Simulation summary

## Ge-substituted Hf₀.₅Zr₀.₅O₂ (monoclinic, P21/c) with a Ge cation fraction of 6.25%, epitaxial constraint: polar phase (001), biaxial strain 0%, orientation of lowest energy for this phase, 1 SQS, Hf₁₅Zr₁₅Ge₂O₆₄
r2SCAN+rVV10 results
monoclinic angle: 98.2 degrees
V/N_cation: 34.40 Å^3
σin-plane, mean (+ tensile, − compressive): 2.0 GPa

## Ti-substituted ZrO₂ (monoclinic, P21/c) with a Ti cation fraction of 6.25%, epitaxial constraint: polar phase (001), biaxial strain -2%, orientation of lowest energy for this phase, 1 SQS, Zr₃₀Ti₂O₆₄
r2SCAN+rVV10 results
monoclinic angle: 97.8 degrees
V/N_cation: 33.72 Å^3
σin-plane, mean (+ tensile, − compressive): -8.9 GPa

## monoclinic (P21/c) ZrO2 with Al on 6.25% of the cation sites, Si on 3.12% of the cation sites and compensating vacancies on 1.56% of the O sites, stress-free, one quasi-random Zr29Al2SiO63 cell
r2SCAN+rVV10 results
remark: the monoclinic phase is strongly distorted
monoclinic angle: 98.8 degrees
V/N_cation: 34.70 Å^3

## monoclinic P21/c ZrO₂ with 3.12% Sn substitution on the cation sublattice and 3.12% uncompensated vacancies on the O sublattice, unstressed, disorder represented by a single Zr₃₁SnO₆₂ quasirandom cell
r2SCAN+rVV10 results
monoclinic angle: 99.2 degrees
V/N_cation: 35.11 Å^3

## Gd-doped m-Hf₀.₅Zr₀.₅O₂ (P21/c), 18.8 cat% Gd, with 4.69% compensating O vacancies, unstressed, disorder represented by a single Hf₁₃Zr₁₃Gd₆O₆₁ quasirandom cell
r2SCAN+rVV10 results
monoclinic angle: 98.4 degrees
V/N_cation: 35.89 Å^3

## P21/c Hf₀.₅Zr₀.₅O₂ with 3.12% of the cations replaced by Al and 3.12% by Ta, unstressed, disorder represented by a single Hf₁₅Zr₁₅AlTaO₆₄ quasirandom cell
r2SCAN+rVV10 results
monoclinic angle: 99.0 degrees
V/N_cation: 34.39 Å^3

## P21/c ZrO₂ with 3.12% of the cations replaced by Ga and 3.12% by Nb, unstressed, disorder represented by a single Zr₃₀GaNbO₆₄ quasirandom cell
r2SCAN+rVV10 results
monoclinic angle: 99.0 degrees
V/N_cation: 34.84 Å^3

## Sc-doped m-HfO₂ (P21/c), 6.25 cat% Sc, with 1.56% compensating O vacancies, epitaxial constraint: polar phase (001), biaxial strain +1%, orientation of lowest energy for this phase, 1 SQS, Hf₃₀Sc₂O₆₃
r2SCAN+rVV10 results
monoclinic angle: 99.1 degrees
V/N_cation: 34.42 Å^3
σin-plane, mean (+ tensile, − compressive): 3.4 GPa

## dual cation-doped m-ZrO₂ (P21/c) with Gd on 6.25% and Ti on 3.12% of cation sites and charge-compensating vacancies on 1.56% of O sites, unstressed, disorder represented by a single Zr₂₉Gd₂TiO₆₃ quasirandom cell
r2SCAN+rVV10 results
monoclinic angle: 99.1 degrees
V/N_cation: 35.37 Å^3

## monoclinic (P21/c) HfO2 with Ca on 9.38% of the cation sites and compensating vacancies on 4.69% of the O sites, stress-free, one quasi-random Hf29Ca3O61 cell
r2SCAN+rVV10 results
monoclinic angle: 98.7 degrees
V/N_cation: 34.82 Å^3

## Nd-doped m-ZrO₂ (P21/c), 12.5 cat% Nd, with 3.12% compensating O vacancies, unstressed, disorder represented by a single Zr₂₈Nd₄O₆₂ quasirandom cell
r2SCAN+rVV10 results
monoclinic angle: 98.5 degrees
V/N_cation: 36.14 Å^3

## P21/c ZrO₂ with 6.25% of the cations replaced by Al and 6.25% by V, unstressed, disorder represented by a single Zr₂₈Al₂V₂O₆₄ quasirandom cell
r2SCAN+rVV10 results
monoclinic angle: 98.4 degrees
V/N_cation: 34.62 Å^3

## monoclinic (P21/c) HfO2 with Y on 6.25% of the cation sites, Sc on 6.25% of the cation sites and compensating vacancies on 3.12% of the O sites, stress-free, one quasi-random Hf28Y2Sc2O62 cell
r2SCAN+rVV10 results
monoclinic angle: 99.1 degrees
V/N_cation: 34.65 Å^3

## monoclinic (P21/c) HfO2 with Ce on 6.25% of the cation sites, with the dopants filling adjacent cation planes in turn, normal to the polar phase's c axis, stress-free, Hf30Ce2O64 cell
r2SCAN+rVV10 results
monoclinic angle: 99.1 degrees
V/N_cation: 34.76 Å^3

## monoclinic P21/c ZrO₂ with 6.25% Ge substitution on the cation sublattice and 3.12% uncompensated vacancies on the O sublattice, unstressed, disorder represented by a single Zr₃₀Ge₂O₆₂ quasirandom cell
r2SCAN+rVV10 results
monoclinic angle: 98.6 degrees
V/N_cation: 35.18 Å^3

## dual cation-doped m-ZrO₂ (P21/c) with La on 3.12% and Ga on 3.12% of cation sites and charge-compensating vacancies on 1.56% of O sites, unstressed, disorder represented by a single Zr₃₀LaGaO₆₃ quasirandom cell
r2SCAN+rVV10 results
monoclinic angle: 98.7 degrees
V/N_cation: 35.21 Å^3

## Mg-doped m-ZrO₂ (P21/c), 3.12 cat% Mg, with 1.56% compensating O vacancies, epitaxial constraint: polar phase (001), biaxial strain +1%, orientation of lowest energy for this phase, 1 SQS, Zr₃₁MgO₆₃
r2SCAN+rVV10 results
monoclinic angle: 99.0 degrees
V/N_cation: 35.17 Å^3
σin-plane, mean (+ tensile, − compressive): 3.1 GPa

## Ce-substituted Hf₀.₅Zr₀.₅O₂ (monoclinic, P21/c) with a Ce cation fraction of 9.38%, unstressed, disorder represented by a single Zr₁₅Hf₁₄Ce₃O₆₄ quasirandom cell
r2SCAN+rVV10 results
monoclinic angle: 99.0 degrees
V/N_cation: 35.45 Å^3

## P21/c HfO₂ with 3.12% of the cations replaced by La and 3.12% by Ta, unstressed, disorder represented by a single Hf₃₀LaTaO₆₄ quasirandom cell
r2SCAN+rVV10 results
monoclinic angle: 99.0 degrees
V/N_cation: 34.50 Å^3

## P21/c ZrO₂ with 3.12% of the cations replaced by Gd and 3.12% by Nb, unstressed, disorder represented by a single Zr₃₀GdNbO₆₄ quasirandom cell
r2SCAN+rVV10 results
monoclinic angle: 99.0 degrees
V/N_cation: 35.10 Å^3

## monoclinic (P21/c) HfO2 with Si on 9.38% of the cation sites, stress-free, one quasi-random Hf29Si3O64 cell
r2SCAN+rVV10 results
remark: the monoclinic phase is strongly distorted
monoclinic angle: 98.0 degrees
V/N_cation: 33.71 Å^3

## Be-doped m-ZrO₂ (P21/c), 3.12 cat% Be, with 1.56% compensating O vacancies, unstressed, disorder represented by a single Zr₃₁BeO₆₃ quasirandom cell
r2SCAN+rVV10 results
monoclinic angle: 99.1 degrees
V/N_cation: 35.03 Å^3

## monoclinic (P21/c) Hf0.5Zr0.5O2 with La on 6.25% of the cation sites and compensating vacancies on 1.56% of the O sites, clamped to the polar phase's (001) plane at +2% biaxial strain, in its own lowest orientation, one quasi-random Hf15Zr15La2O63 cell
r2SCAN+rVV10 results
monoclinic angle: 99.1 degrees
V/N_cation: 35.48 Å^3
σin-plane, mean (+ tensile, − compressive): -0.3 GPa

## Ca-doped m-Hf₀.₅Zr₀.₅O₂ (P21/c), 3.12 cat% Ca, with 1.56% compensating O vacancies, epitaxial constraint: polar phase (001), biaxial strain 0%, orientation of lowest energy for this phase, 1 SQS, Zr₁₆Hf₁₅CaO₆₃
r2SCAN+rVV10 results
monoclinic angle: 98.7 degrees
V/N_cation: 34.58 Å^3
σin-plane, mean (+ tensile, − compressive): -1.0 GPa

## Sn-substituted HfO₂ (monoclinic, P21/c) with a Sn cation fraction of 18.8%, unstressed, disorder represented by a single Hf₂₆Sn₆O₆₄ quasirandom cell
r2SCAN+rVV10 results
monoclinic angle: 98.6 degrees
V/N_cation: 34.45 Å^3

## Fe-doped m-HfO₂ (P21/c), 6.25 cat% Fe, with 1.56% compensating O vacancies, unstressed, disorder represented by a single Hf₃₀Fe₂O₆₃ quasirandom cell
r2SCAN+rVV10 results
monoclinic angle: 99.3 degrees
V/N_cation: 34.11 Å^3
total spin moment of the supercell, FM-initialized: 10 Bohr magnetons

## monoclinic (P21/c) HfO2 with Ti on 12.5% of the cation sites, clamped to the polar phase's (001) plane at +2% biaxial strain, in its own lowest orientation, one quasi-random Hf28Ti4O64 cell
r2SCAN+rVV10 results
monoclinic angle: 99.6 degrees
V/N_cation: 33.78 Å^3
σin-plane, mean (+ tensile, − compressive): -0.3 GPa

## dual cation-doped m-Hf₀.₅Zr₀.₅O₂ (P21/c) with Al on 6.25% and Ga on 6.25% of cation sites and charge-compensating vacancies on 3.12% of O sites, unstressed, disorder represented by a single Hf₁₄Zr₁₄Al₂Ga₂O₆₂ quasirandom cell
r2SCAN+rVV10 results
monoclinic angle: 99.1 degrees
V/N_cation: 34.09 Å^3

## Te-substituted HfO₂ (monoclinic, P21/c) with a Te cation fraction of 3.12%, unstressed, disorder represented by a single Hf₃₁TeO₆₄ quasirandom cell
r2SCAN+rVV10 results
monoclinic angle: 99.2 degrees
V/N_cation: 34.48 Å^3

## monoclinic (P21/c) HfO2 with Y on 3.12% of the cation sites and F on 1.56% of the anion sites, stress-free, one quasi-random Hf31YO63F cell
r2SCAN+rVV10 results
monoclinic angle: 99.2 degrees
V/N_cation: 34.46 Å^3

## La-doped m-Hf₀.₅Zr₀.₅O₂ (P21/c), 12.5 cat% La, with 3.12% compensating O vacancies, unstressed, disorder represented by a single Hf₁₄Zr₁₄La₄O₆₂ quasirandom cell
r2SCAN+rVV10 results
monoclinic angle: 98.4 degrees
V/N_cation: 36.02 Å^3

## Sr-doped m-HfO₂ (P21/c), 3.12 cat% Sr, with 1.56% compensating O vacancies, epitaxial constraint: polar phase (001), biaxial strain 0%, orientation of lowest energy for this phase, 1 SQS, Hf₃₁SrO₆₃
r2SCAN+rVV10 results
monoclinic angle: 98.5 degrees
V/N_cation: 34.24 Å^3
σin-plane, mean (+ tensile, − compressive): -0.9 GPa